Simulation summary

According to DD-PBE0 on HSE06 geometries, Ti_Al-Y_Al in wurtzite aluminum nitride (charge -1, spin 1, about Cs symmetry, nucleus: Al with 4 N at 1.81 to 1.92 Å, 3.32 Å from the atom with the most spin, mean of 2 alike) (remark: the sign means little, as η is near 1) has a ²⁷Al quadrupolar coupling constant of 5.94 MHz.
According to r2SCAN on HSE06 geometries, Ge on Al's site next to Zr on Al's site in α-Al2O3 (R-3c) (charge +1, spin 1/2, about C3 symmetry, nucleus: Al with 6 O at 1.82 to 2.06 Å, 2.92 Å from the atom with the most spin, mean of 3 alike) (remark: this charge is never the stable one) has a ²⁷Al quadrupolar coupling constant of -3.68 MHz and a spin-up minus spin-down electron count in the atom's Voronoi cell of -0.001 electrons.